Calculated properties

orthorhombic AlGaO4Zn [Imma, #74], (001) in-plane biaxial strain of +2.4%; GLLB-SC; electron effective mass 0.33 m_e
rhombohedral AlInP2 [R3m, #160], under uniaxial strain of +2.4% in the [11-20] direction, other dimensions fixed; r2SCAN+rVV10; electron effective mass 0.37 m_e
GeSi2O6 [C222], on the lattice of SnSi2O6; DFT (LDA); electron effective mass 0.51 m_e
spinel ZnIn2O4 [Fd-3m], +1% uniaxial strain along [111]; DFT-PBE; electron effective mass 0.17 m_e